Calculations on the yttrium zinc ruthenium oxide Y2ZnRuO6 in P212121, no. 19 with r2SCAN (remark: the magnetic order is undecided) yield a net moment of 0.1 μB per atom.
With r2SCAN+rVV10, we obtain for Ru2P2Se in Pnma, no. 62 a net moment of 0.0 μB per atom.
With r2SCAN, we obtain for MnP-type platinum monogermanide in Pnma, no. 62 a net moment of 0.0 μB per atom.
With r2SCAN+U, we obtain for SrVF4 in Cmc21 a net moment of 0.0 μB per atom.
With PBEsol, we obtain for CoCrN2 in P-4m2 a net moment of 0.2 μB per atom.
With r2SCAN, we obtain for Mo3Mn in Fm-3m a net moment of 0.5 μB per atom.
With r2SCAN, we obtain for the lithium oxide Li3O2 in P63/mmc, no. 194 (remark: the magnetic order is undecided) a net moment of 0.2 μB per atom.
Calculations on Sr4SiSe2 in C2/m, no. 12 with r2SCAN yield a net moment of 0.0 μB per atom.